PBEsol at r2SCAN's lattice predicts that a defect pair of a substitutional oxygen impurity at the arsenic site and an aluminum-site vacancy in zincblende AlAs in F4̄3m (charge state 0, C_3v symmetry) (remark: the ground state's spin is unsure) has a mean O–Al distance over 3 neighbors of the defect O atom in a 64-site cell with one k-point of 1.918 Å.